ordered CuInTe1.5S0.5 in C2, monoclinic, vacancy on the Cu sublattice, in the growth that favours it most
functional: r²SCAN+rVV10 with HSE06 band edges
formation energy (EF = Eg/2): 0.03 eV

Cs2Ni3S4 in P6_3/mmc, hexagonal, S interstitial, in the growth that favours it most
functional: r²SCAN+rVV10 with HSE06 band edges
remark: further charges may be stable
formation energy (EF = Eg/2): 0.14 eV